Calculated properties

Ti2VCN2 (I4/mmm) / DFT-HSE06 / density of states within about 0.2 eV of the Fermi level: 0.315 states/eV per atom
Ni2AsPO8 (Imm2, #44) / DFT-r2SCAN / largest spin moment on one atom: 1.002 μB
La5SnTe4 (I4/m), Y substituting for La (next to 1 Sn and 5 Te), 1 in 15 / DFT-HSE06 / density of states within about 0.4 eV of the Fermi level: 0.436 states/eV per atom
Ir3La7 (P6_3mc, #186), neutral native Ir interstitial (Ir_i), 40-site supercell / HISS / density of states within about 0.4 eV of the Fermi level: 0.816 states/eV per atom
ScZn2 (P63/mmc), Mg substituting for Zn (6-fold site), 1 in 24 / DFT-PBEsol / density of states within about 0.4 eV of the Fermi level: 0.867 states/eV per atom
CrW3V4 (P4/mmm, #123), (110) face, film thickness 8.5 Å / WC / computed band gap: 0.00 eV
Li3Hg2In3S8 (P-4) / vdW-DF2 / hole mass (harmonic mean over directions): 0.533 m_e
Mo3MgS4 (P-1, #2), Ca incorporated on the Mg sublattice (CaMg), 1-in-4 replacement / DD-RSH-CAM / computed widest gap near the Fermi level: 1.864 eV / computed gap between filled and empty levels: 1.864 eV
In7PAs4Sb2 (R3m, #160), neutral In vacancy (VIn) (site 1 of 7), 42-atom host supercell, chemical potentials taken from the elemental phases / DFT-r2SCAN / formation energy: 3.83 eV
GaIn3ScN5 (R3m, #160) / DFT-PBEsol / elastic constant C13: 88.49 GPa / elastic constant C33: 265.2 GPa / elastic constant C44: 42.21 GPa / Poisson's ratio (Hill average): 0.335 / longitudinal speed of sound in a polycrystal: 5.952 km/s / transverse speed of sound in a polycrystal: 2.967 km/s
Ni2Y3Si2 (Immm, #71), (100) face, film thickness 4.0 Å / DFT-r2SCAN / surface energy: 1.53 J/m²
Fe4Sr4O11 (Cmmm, #65), N incorporated on the O sublattice (NO) (site 1 of 3), 1-in-22 replacement / DFT-r2SCAN (remark: not the ground state) / lattice constant a: 7.649 Å / lattice constant b: 10.95 Å / lattice constant c: 5.459 Å / mean distance from the doped site to its 2 nearest neighbours: 1.815 Å / change in volume per atom: -0.200 %
dicalcium stannate (Pbam, #55), Y incorporated on the Ca sublattice (YCa), 1-in-8 replacement / MS0 (remark: doubtful: it includes the strain energy of another functional's geometry) / substitution energy: -0.05 eV
GeSi7 (R3m), In substituting for Si (site 12 of 14), 1 in 42 / DFT-PBEsol (remark: doubtful) / substitution energy: 1.15 eV
La4Ge2As (I-42d), Sb substituting for As, 1 in 4 / DFT-r2SCAN / substitution energy: 0.59 eV
PbSnGa2Pt2Ba2Ge2 (C2, #5) / DFT-r2SCAN / density of states within about 0.4 eV of the Fermi level: 0.357 states/eV per atom / shear modulus (Hill average): 35.48 GPa / Young's modulus (Hill average): 90.91 GPa / energy of mixing from BaPtGaSnGe and BaPtGaPbGe in the Aem2 structure: 2.631 meV/atom / Poisson's ratio (Hill average): 0.281 / longitudinal speed of sound in a polycrystal: 3.629 km/s
NiPt2Ta (Pmmn, #59), (100) face, film thickness 8.8 Å / BLYP (remark: doubtful: it includes the strain energy of another functional's geometry) / surface energy: 1.52 J/m²
Pt3Al (P4/mbm), Zn substituting for Al, 25% Zn / DFT-r2SCAN / lattice constant a: 5.473 Å / lattice constant c: 7.883 Å / mean distance from the doped site to its 10 nearest neighbours: 2.689 Å / change in volume per atom: 0.074 %
Pd2TeSe6 (P-31m, #162) / DFT (LDA) (remark: doubtful: it includes the strain energy of another functional's geometry) / formation energy: -0.22 eV per atom
OsLi3O4 (C2/m, #12) / DFT-r2SCAN (remark: not the ground state) / shortest distance between two atoms: 1.913 Å
BaSr2O3 (Immm) / r²SCAN-L (remark: doubtful) / electron effective mass: 0.52 electron masses
Pd2PtZr (Cmcm, #63), (001) face, film thickness 4.6 Å / DFT-PBEsol / density of states within about 0.2 eV of the Fermi level: 0.670 states/eV per atom
AgMn3N (P-4m2, #115) / PBEsol+DMFT / largest lasting moment of a d shell in the paramagnet: 3.548 μB / largest instantaneous moment of a d shell: 3.707 μB
yttrium sesquiselenide (R-3c, #167), (10-11) face, film thickness 11.7 Å / DFT-HSE06 / ionization energy: 6.07 eV